First-principles data

| Formula | Space group | Case | Theory | Result |
|---|---|---|---|---|
| Rb4IrO4 | C2/m | (010) surface, 6.5 Å film | LDA | E_vac − E_CBM 0.60 eV |
| tetragonal YbPd2Si2 | I4/mmm, tetragonal | - | PBEsol | density of states within about 0.4 eV of the Fermi energy 0.520 states/eV per atom |
| tetragonal CoNi3Cu4 | P-4m2, tetragonal | - | r2SCAN | density of states within about 0.4 eV of the Fermi energy 0.810 states/eV per atom; spin polarisation in the vicinity of the Fermi level -57.79 %; largest local magnetic moment (spin contribution) 1.958 μB |
| tetragonal AuAlS2 | P42/m, tetragonal | - | MACE-MPA-0 (machine-learned potential) | G_VRH 6.48 GPa; VRH Young's modulus 15.20 GPa; elastic constant C11 13.96 GPa; elastic constant C12 -4.29 GPa; elastic constant C13 4.77 GPa; elastic constant C33 57.82 GPa |
| Mg2SSe | I-42d | I substituting for S, 25% I | HSE06 | calculated largest Eg near the Fermi energy 2.340 eV; calculated HOMO-LUMO gap 0.299 eV; total magnetic moment per cell 1 μB; largest local magnetic moment (spin contribution) 0.055 μB |
| tetragonal ZrAl2Si | I4/mmm, tetragonal | Sn substitutional on Al, site fraction 1/18 | rSCAN | density of states within about 0.4 eV of the Fermi energy 0.353 states/eV per atom |
| monoclinic Hf2Zr2Co2In5 | P2/m, monoclinic | - | r2SCAN | density of states within about 0.4 eV of the Fermi energy 0.487 states/eV per atom |
| tetragonal Sc2ZrGaN | P4/mmm, tetragonal | neutral Zr vacancy, 30-atom supercell | r2SCAN | density of states within about 0.4 eV of the Fermi energy 0.477 states/eV per atom |